DFT results

compound  space group  system  method  remark  result
monoclinic hafnium(IV) oxide  -  Ni interstitial (Niᵢ), q = -1, S = 1/2, approximately C1 symmetry  r2SCAN on HSE06 geometries  this charge is never the stable one  spin population summed over all Hf atoms 0.26 electrons; spin population summed over all Ni atoms 0.52 electrons; spin population summed over all O atoms 0.23 electrons
hafnium(IV) silicate  No. 141  vacant Hf site (VHf), spin-1/2 center with charge -3, near-Cs symmetry  PBEsol on HSE06 geometries  this charge is never the stable one  spin population summed over all Hf atoms -0.01 electrons; spin population summed over all O atoms 1.02 electrons; spin population summed over all Si atoms -0.01 electrons